yttrium bismuth oxide Y₂BiO₂ (I4/mmm, tetragonal), +4.5% uniaxial strain parallel to [100] | HISS | computed bandgap 0.00 eV [measured: unstrained Y2BiO2 (I4/mmm): band gap = 0 eV (a metal, no gap)]
Mg-Zr-Ir-In compound MgZrIrIn (F4̄3m, cubic), +3% uniaxial strain parallel to [110] | HSE06 | computed bandgap 1.01 eV
sodium calcium lanthanum fluoride NaCaLaF₆ (P3, trigonal), biaxially strained by -2% in the (0001) plane | LDA | computed bandgap 6.98 eV
sodium calcium lanthanum bromide NaCaLaBr₆ (P3, trigonal), biaxially strained by -0.75% in the (112̄0) plane | SCAN0 | computed bandgap 6.04 eV
HGaO₂ (R3̄m, rhombohedral), lattice parameters set to HAlO₂ values | GLLB-SC | computed bandgap 7.36 eV [measured: HGaO2 (α, orthorhombic, Pnma): optical gap = 5.27 eV (direct allowed, sol-gel film on quartz annealed at 300 C, UV-VIS absorption)]
SnIn₂Si₃O₁₁ (P1, triclinic) | rVV10 | computed bandgap 1.85 eV
InHf₄GeN₂ (P6̄m2, hexagonal) | HSE06 | computed bandgap 0.00 eV
Mg2Zn2SSe3 (Pmm2) | HSE06 | computed bandgap 3.01 eV
Cu-In compound CuIn₅ (P4/mmm, tetragonal), lattice parameters set to AuIn₅ values | HSE06 | computed bandgap 0.00 eV
hafnium tin platinum selenide HfSnPtSe₆ (P312, trigonal) | vdW-DF | computed bandgap 0.56 eV
sodium strontium bismuth fluoride Na₂SrBiF (P4/mmm, tetragonal) | GW (G0W0@PBEsol) | computed bandgap 1.03 eV
FeSeS (Pmn2₁, orthorhombic), +1.5% shear deformation between [010] and [001] | SOGGA | computed bandgap 0.56 eV